Within ωB97X-D3(BJ), the gas-phase oxidative addition Rh(CH2CHCH2)(CO)2 + H2S → RhH(CH2CHCH2)(SH)(CO)2 is found to have a Rh partial charge in the first reactant (Hirshfeld scheme) of 0.16 e, a separation between the S and H atoms of the second reactant's reacting bond of 1.34 Å, a S–H Mayer bond order in the second reactant (reacting bond) of 0.99 and a Hirshfeld charge on S in the second reactant of -0.13 e.
RhH(CO)3 + Si2H6 → RhH(SiH3)2(CO)3 (gas phase, oxidative addition) was studied in ωB97X-D3(BJ), where its Rh partial charge in the first reactant (Hirshfeld scheme) equals 0.07 e, its Si-Si bond length (reacting bond, second reactant) equals 2.33 Å, its Mayer bond order (MBO) of the second reactant's reacting Si–Si bond equals 0.95 and its reaction-site Si charge in the second reactant from Hirshfeld population analysis equals 0.2 e.
Within ωB97X-D3(BJ), the oxidative addition reaction Rh(Me-amd)(CO)(g) + H2S(g) → RhH(Me-amd)(SH)(CO)(g) (Me-amd: N,N'-dimethylacetamidinate) is found to have a Rh partial charge in the first reactant (Hirshfeld scheme) of 0.21 e, a separation between the S and H atoms of the second reactant's reacting bond of 1.34 Å, a S–H Mayer bond order in the second reactant (reacting bond) of 0.99 and a Hirshfeld charge on S in the second reactant of -0.13 e.
Within ωB97X-D3(BJ), the oxidative addition reaction Rh(Me-amd)(CO)(g) + HI(g) → RhH(Me-amd)I(CO)(g) (Me-amd: N,N'-dimethylacetamidinate) is found to have a Rh partial charge in the first reactant (Hirshfeld scheme) of 0.21 e, a separation between the I and H atoms of the second reactant's reacting bond of 1.61 Å, an I–H Mayer bond order in the second reactant (reacting bond) of 0.99 and a Hirshfeld charge on I in the second reactant of -0.06 e.